First-principles data

1. ZrTa3C4 (Pm-3m), neutral vacant C site (next to 6 Ta), periodic cell with 32 atoms: DFT (PBEsol) electronic density of states near the Fermi level (within about 0.4 eV) 0.294 states/eV per atom
2. ordered Sn0.375Ge0.625 (P-43m): PBE+SOC electronic density of states near the Fermi level (within about 0.4 eV) 0.073 states/eV per atom
3. orthorhombic PtSi (Pnma): rSCAN electronic density of states near the Fermi level (within about 0.4 eV) 0.236 states/eV per atom
4. Ta2VC3 (I4/mmm): DFT (PBE) electronic density of states near the Fermi level (within about 0.4 eV) 0.421 states/eV per atom
5. TiNbGe4 (F222): r2SCAN meta-GGA electronic density of states near the Fermi level (within about 0.4 eV) 0.327 states/eV per atom
6. Sn2PbSiGe4 (Pm): r2SCAN+SOC electronic density of states near the Fermi level (within about 0.4 eV) 0.083 states/eV per atom
7. Cu: DFT (PBEsol) electronic density of states near the Fermi level (within about 0.4 eV) 0.300 states/eV per atom
8. YCI, two-dimensional crystal: DFT (PBEsol) electronic density of states near the Fermi level (within about 0.4 eV) 0.259 states/eV per atom
9. BaReO3 (Pm-3m), P on the O site, 1 out of 24: r2SCAN meta-GGA (remark: doubtful) electronic density of states near the Fermi level (within about 0.4 eV) 0.535 states/eV per atom
10. Rh: DFT (PBEsol) electronic density of states near the Fermi level (within about 0.4 eV) 1.367 states/eV per atom
11. Cu2NF (P-4m2): PBE+D3(BJ) electronic density of states near the Fermi level (within about 0.4 eV) 0.376 states/eV per atom
12. SrAu5 (P6/mmm): r2SCAN meta-GGA electronic density of states near the Fermi level (within about 0.4 eV) 0.329 states/eV per atom
13. MnGa4 (Im-3m), neutral vacant Mn site, periodic cell with 30 atoms: DFT (PBEsol) electronic density of states near the Fermi level (within about 0.4 eV) 0.427 states/eV per atom, spin polarisation of the electronic states near the Fermi level 6.84 %, M_tot per cell 1.181 μ_B, maximum local spin moment 0.731 μ_B
14. TaW2MoN4 (Amm2), C on the N site (next to 2 Ta and 4 W), with 25% carbon: SCAN electronic density of states near the Fermi level (within about 0.4 eV) 0.349 states/eV per atom
15. Li2Fe2CS (P4mm): DFT (PBE) (remark: doubtful) electronic density of states near the Fermi level (within about 0.4 eV) 0.467 states/eV per atom
16. cubic Laves phase CaRh2, neutral Rh on the Ca site, periodic cell with 24 atoms: r2SCAN meta-GGA electronic density of states near the Fermi level (within about 0.4 eV) 0.974 states/eV per atom
17. TiNbB4 (P-3m1): vdW-DF-cx electronic density of states near the Fermi level (within about 0.4 eV) 0.259 states/eV per atom
18. B11 ZrAg, neutral vacant Zr site, periodic cell with 32 atoms: r2SCAN meta-GGA electronic density of states near the Fermi level (within about 0.4 eV) 0.586 states/eV per atom
19. CsOs2O6 (I41/amd): PW91 electronic density of states near the Fermi level (within about 0.4 eV) 0.601 states/eV per atom
20. CoAgCu (P3m1), Mn substituting for Co, 1 in 9: DFT (PBEsol) (remark: not the ground state) electronic density of states near the Fermi level (within about 0.4 eV) 0.776 states/eV per atom, spin polarisation of the electronic states near the Fermi level -60.53 %, M_tot per cell 16.77 μ_B, maximum local spin moment 3.480 μ_B
21. Hf3C2N (I4/mmm), Zr on the Hf site (next to 2 C and 4 N), 1 out of 15: DFT (PBE) electronic density of states near the Fermi level (within about 0.4 eV) 0.199 states/eV per atom
22. AgPdAl2 (Fm-3m), neutral vacant Ag site, periodic cell with 32 atoms: AM05 electronic density of states near the Fermi level (within about 0.4 eV) 0.218 states/eV per atom
23. Ta4WC5 (Immm): WC electronic density of states near the Fermi level (within about 0.4 eV) 0.356 states/eV per atom
24. CoNi3Si8 (Pmmm), As on the Si site (next to 2 Co, 2 Ni and 6 Si), with 6.25% arsenic: DFT (PBEsol) electronic density of states near the Fermi level (within about 0.4 eV) 0.237 states/eV per atom